Calculated properties

When a free-standing (-111) film of 8 cation layers cut from monoclinic (P21/c) ZrO2 (with 4 × (O replaced by 2 F) on each face per 44 Å² cell) is calculated with LDA on r2SCAN+rVV10 geometries (remark: not checked against measurements), the surface energy per unit area (mean of both faces, relative to the crystal and free HF and H2O at 0 K) is -1.3 J m⁻², the relative energy ΔE with the bulk m-phase (P21/c) and isolated HF and H2O at 0 K as reference states is -219.2 meV per cation, the reaction energy relative to the bare film per O replaced by 2 F, consuming HF and releasing H2O (negative if favorable) is -1.772 eV and the absolute vacuum-level difference between the two surfaces is 0.00 eV.

We ran CCSD(T)//PBE0-D3(BJ) on the gas-phase reaction MoCpH(CO)3 + H2 → MoH2(CO)3 + CpH (remark: not checked against measurements; the saddle lies below the separated products; oxidative addition wasn't searched) and found that its H_TS − ΣH(separated reactants) at 298 K, one step is 262.6 kJ/mol.

We ran HISS on interstitial H in a non-crystalline In-Ga-Zn mixed oxide (In:Ga:Zn = 5:1:3 by moles of metal) (168-atom cell, configuration 5) (remark: a learned potential made the glass; the activation energy is too high, to judge by measurements) and found that its long-range E_m from the lowest-energy site in the +1 charge state is 1.65 eV.

We ran LC-ωPBE-D3(BJ)/SMD//B3LYP-D4 with no outer waters and a literature proton hydration energy on the aqueous equilibrium [Ti(OH)4(H2O)2] + HSO3⁻ + H⁺ ⇌ [Ti(SO3)(OH)2(H2O)2] + 2 H2O (ligand, in any protonation state: sulfite) (remark: not checked against measurements, and ωB97M-V/SMD's mean absolute error on binding constants is 8.1 log units) and found that its log K at 25 °C is 12.4.

When the band of the C-H stretch of CH3 bonded to N (one mode per cell) at the reacting site after the step Hf(NEtMe)4 → Hf(NEtMe)3* + NEtMe* on pristine Si(100) in the p(2×2) asymmetric-dimer structure (in-plane cell area of 1.2 nm²) is calculated with r2SCAN+rVV10 (remark: the product may have lower forms), the average length of the bonds undergoing the stretching vibration is 1.099 Å and the Cartesian harmonic force constant k coupling the two atoms along their bond is 27.8 eV/Å².

We ran ωB97M-V//ωB97X-D3(BJ) on the gas-phase dissociation NHiPr → iPr + NH (parent molecule: isopropylaminyl radical) (remark: not checked against measurements) and found that its ΔE_diss(0 K) is 3.32 eV.

When the initial uptake of MoCl5 after the inhibitor butylphosphonic acid (100 Pa; a layer with a one-molecule gap in each cell wherever it stays) on bare Mo(110) versus amorphous HfO2 with 6.7 OH per nm² (precursor at 10 Pa) is calculated with transition-state theory on r2SCAN+rVV10 (no better than guessing on published processes) (remark: this method missed its lab check on sticking probabilities; first steps on ideal surfaces, not a film's selectivity; one patch of a glass that a learned potential made; this approach missed its lab check on selectivity; uptake on HfO2 is rough), the log10 of the uptake rate ratio of Mo(110) to HfO2 at 250 °C is 0.0.

When AlCl3 adsorbed on TiN(111) terminated by a complete O layer on the sites of the next N layer (associative (non-dissociative) adsorption at 1.08 nm⁻²) is calculated with rev-vdW-DF2 (remark: not checked against measurements; an idealized termination; counts from the monomer, though the vapour can be largely dimers; a bond of the surface opens), the E_ad (negative values indicate attraction to the surface) is -1.33 eV.

When the reaction Mo(CO)6 → MoC6O6(NH2)* (in which the surface's Si-N bond parts, with what it took from the surface in brackets) at a full inhibitor layer of 1,2,4-triazole (bound by triazole + NH2* → C2H2N3* + NH3; 3.4 per nm²), less one molecule per cell, on amorphous Si3N4 film surface with NH2 and NH site densities of 4.3 and 4.3 nm⁻², respectively (1.16 nm² surface unit cell, gas-phase pressure of 10 Pa) is calculated with transition-state theory on r2SCAN+rVV10 (remark: not checked against measurements; its edge-sharing tetrahedra may be unusually reactive; one patch of a glass that a learned potential made; the slab has a lower form; with estimated vibrations), the log10 of the forward prefactor in s⁻¹ at 250 °C, with the adsorbed state as the initial state is 12.2 and the log10 of the surface reaction rate constant relative to the adsorbed state, k in s⁻¹, T = 250 °C is -7.4.

When an isolated neutral Mn–Y atom pair (head-on approach along the lowest potential curve found, at the stated c.m. energy) is calculated with scalar-relativistic MP2 (remark: not checked against measurements), the minimum approach distance at an energy of 100 eV is 0.999 Å, the minimum approach distance at an energy of 1000 eV is 0.582 Å and the minimum approach distance at an energy of 3000 eV is 0.4027 Å.

When Sb substituting for Zn in rhombohedral indium gallium zinc oxide [R3m] (ordered cell, q = +1, no phonon-electron scattering, n_def = 1e20 cm⁻³, isotropic average) is calculated with r2SCAN + T-matrix and Boltzmann transport (remark: this method missed its lab check on dopants that give free carriers; the defect's scattering is probably a little low; the real, disordered material conducts heat much less well; probably a little high, from the phonon mesh), the drop in κ_lat at T = 300 K is 49 % and the defect contribution to the thermal resistivity at 300 K is 39 m K/kW.

We ran r2SCAN+rVV10 on a single Rh adatom on bare MgO(100) and found that its adatom–O bond length (shortest) at the most stable site is 2.04 Å, its z_ad − z_top(clean) at the lowest-energy site is 2.03 Å, its Bader charge at the most stable site is -0.23 e and its abs(m_s) of the adatom from Hirshfeld partitioning, lowest-energy adsorption site is 1.05 μB.

We ran DFT-r2SCAN on a vacant Sc site in cubic scandium trialuminide [Pm-3m] (remark: this method missed its lab check on diffusion in compounds) and found that its effective formation energy at 300 °C and exact stoichiometry is 1.27 eV.

We ran DFT-r2SCAN on Al at the Σ5 (001) twist grain boundary in fcc Rh (one solute atom per 0.72 nm²) (remark: only its sign was checked against measurements) and found that its solute-induced change in the work of separation per solute atom in the Rice-Wang model, lowest-energy site on either fracture surface (negative = embrittling) is -0.03 eV and its segregation-induced change in ideal work of fracture per unit area, solute at its most stable site on either fracture surface is -0.01 J m⁻².

When symmetric cleavage of the isolated [CuH]2 dimer into two neutral CuH units is calculated with ωB97M-V//ωB97X-D3(BJ) (remark: not checked against measurements), the ΔE_diss(0 K) is 1.20 eV.

When an isolated pair of neutral Mo and Ta atoms (lowest electronic state found, relative to the separate atoms) is calculated with scalar-relativistic Hartree-Fock (remark: not checked against measurements), the energy relative to the separated atoms at R = 0.8 Å is 610.1 eV, the energy relative to the separated atoms at R = 0.9 Å is 362.4 eV and the energy relative to the separated atoms at R = 1 Å is 217.4 eV.